First-principles data

We ran r2SCAN on MnCo2Al3 (space group No. 139) (remark: doubtful) and found that its ΔHf is -0.41 eV per atom.